Simulation summary

## rutile TiO2 (P42/mnm), Mo on Ti's site, charge 0, spin 1, about C2h symmetry, nucleus: Ti with 6 O at 1.89 to 2.00 Å, 2.97 Å from the atom with the most spin, mean of 2 alike
HSE06 results
remark: hardly checked against measurements for such a metal
smallest-magnitude principal value of the ⁴⁷Ti hyperfine tensor: -2.89 MHz
⁴⁷Ti hyperfine matrix eigenvalue with the second-largest absolute value: -2.95 MHz
largest-magnitude principal value of the ⁴⁷Ti hyperfine tensor: -2.99 MHz
core spin-polarisation contribution to the ⁴⁷Ti Fermi contact term: 0.68 MHz